Computed values

r²SCAN+U predicts that Sr₂CuFeO₆ (Fm-3m, #225) has a formation energy of -1.9 eV per atom.